{"compound": "KNa2P", "space_group": "R3m", "method": "PBE0", "calculated band gap E_g [eV]": 1.16}